DFT results

1. monoclinic MnCa5O6(51-1) slab [C2/m]: r2SCAN surface energy 0.8 J m⁻²
2. Ca2Rh3Ga5 [Ibam], (010) surface: r2SCAN work function φ 3.9 eV
3. rhombohedral Y2SbSe [R-3m]: r2SCAN+rVV10 volume per atom 27 A^3/atom
4. monoclinic SnK3Te3 [P21/c]: r2SCAN+rVV10 magnetic moment 0.0 Bohr magnetons per atom
5. Zr8C4O3 [C2/m]: r2SCAN volume per atom 13 A^3/atom
6. Ba4Nb2O9 [P63/m], interstitial Na: r2SCAN binding energy of a single interstitial Na atom -1.39 eV, insertion voltage for a single Na atom -1.39 V, relaxation volume Ω_rel of an interstitial sodium atom -2.1 Å3, Δμ_tot of the cell upon incorporation of a single Na atom 1 Bohr magnetons
7. monoclinic GaMgAgSe3(31-1) slab [Cm]: r2SCAN surface energy 0.4 J m⁻²
8. tetragonal Ga3NiPm [I4mm]: r2SCAN elongation of the equilibrium morphology 1.02, flatness of the equilibrium crystal habit 1, Wulff-shape surface energy Σγ_hkl A_hkl/ΣA_hkl 1.31 J m⁻², nanoparticle formation energy (size 5 nm) -0.476 eV per atom, degree of sphericity of the equilibrium crystal habit 0.95, {001} Wulff area fraction 9.1 %
9. rhombohedral Sb [R-3m], (11-20) surface: r2SCAN+D4 (remark: perhaps lowered by a distortion) surface energy 0.6 J m⁻²
10. beta-Rh2As, Al interstitial: r2SCAN insertion voltage for a single Al atom -0.30 V, relaxation volume Ω_rel of an interstitial aluminum atom 34.4 Å3, Δμ_tot of the cell upon incorporation of a single Al atom 0.00 Bohr magnetons
11. BiSc6Se5 [C2/m]: r2SCAN+rVV10 enthalpy of formation -1.6 eV per atom
12. trigonal BaLi2Te2 [P-3m1]: a learned potential, harmonic, on a structure that the potential relaxed and DFT didn't lowest Γ-point optical phonon frequency from a machine-learned potential (negative if imaginary) 72 cm-1, maximum phonon frequency at Γ from a machine-learned interatomic potential (no NAC) 318 cm-1, phonon ω_min over cell-doubling q (ML potential, < 0 if imaginary) 33 cm-1, most negative phonon frequency (MLIP, 0 if no imaginary modes) 0 cm-1, highest phonon frequency from a machine-learned interatomic potential 357 cm-1, MLIP-predicted mean phonon wavenumber 157 cm-1
13. Heusler FeRu2Si(331) slab: r2SCAN+rVV10 surface energy 3.1 J m⁻²
14. tetragonal Tm2Ba3O6 [I4/mmm]: r2SCAN (remark: 4f moments left out) magnetic moment 0.0 Bohr magnetons per atom
15. hexagonal Ni3Zr2Si(10-12) slab [P63/mmc]: r2SCAN (remark: on (10−12), with the saddle 0.89 eV below the gas) dissociative adsorption barrier of gas-phase H2O (r2SCAN) 0.00 eV
16. TlBiTe2 [R-3m]: r2SCAN enthalpy of formation -0.4 eV per atom
17. rhombohedral Sb3AsS6(0001) slab [R3m]: r2SCAN+rVV10 CBM depth below vacuum (semi-local functional) 5.19 eV, E_vac − E_VBM (semilocal DFT) 5.61 eV
18. orthorhombic In4Rh2Sc5(120) slab [Pbam]: r2SCAN surface energy 1.4 J m⁻²
19. monoclinic TiOF [P21/c]: PBEsol G 62 GPa, Young's modulus (Y) 164 GPa
20. triclinic LiVPO4F [P-1]: HSE06 enthalpy of formation -2.7 eV per atom
21. Ba2Ga6O11 [Pnnm]: HSE06 computed bandgap 4.6 eV
22. trigonal In2SeS [P3m1]: an optimally tuned hybrid with spin-orbit coupling computed bandgap 1.3 eV
23. SrLuCuS3 [Cmcm]: r2SCAN energy separation to the next conduction band at the CBM 0.81 eV, minimum VB1–VB2 splitting over states near the VBM 0.00 eV, minimum eigenvalue of the hole effective-mass tensor 0.54 m0, hole effective mass in the heaviest direction 2.40 m0, abs(Ev↑ − Ev↓) 0.00 eV, VB1–VB2 splitting at the VBM 0.06 eV
24. tetragonal Cd4CuAg7Si4S16 [I-4]: r2SCANh enthalpy of formation -0.6 eV per atom